Compound & System & Theory & Remark & Solution energy relative to bixbyite Y$_{2}$O$_{3}$ and monoclinic HfO$_{2}$ [eV per Y] \\
\hline
unsupported 6-cation-layer (111) slab cleaved from ferroelectric o-HfO$_{2}$ (Pca21) & P$_{s}$ ∥ c, OH⁻-covered positive face and H⁺-covered negative face (1 each), 2 Y on Hf and 1 V_O per 45 Å² cell, dopants in the surface cation layer under the H⁺ & r2SCAN+rVV10 & not checked against measurements; includes a lasting rearrangement of the host & -0.514 \\